* [Cu(H3SiO4)(H2O)5]⁺ cation in water, octahedral, doublet, ligand bound by 1 O, protonated at O ×3; ligand, in any protonation state: silicate: B3LYP-D4/C-PCM with no outer waters bond length from Cu to the ligand's O 1.913 Å, shortest bond length from Cu to water 2.031 Å, longest bond length from Cu to water 2.398 Å
* Cu(NO3)(OH)⁻ (aq), linear, singlet, ligand bound by 1 O; ligand, in any protonation state: nitrate: B3LYP-D4/C-PCM with no outer waters bond length from Cu to the ligand's O 1.910 Å, bond length from Cu to hydroxide 1.840 Å